Simulation summary

Compound	Case	Theory	Mean nearest-neighbor separation [Å]	Thickness between the outermost atoms [Å]	Mean distance between the sulfur site and the 3 closest atoms [Å]
SnGeS2	sheet, on the lattice of SnGeSe2	rev-vdW-DF2	2.500	8.081	2.595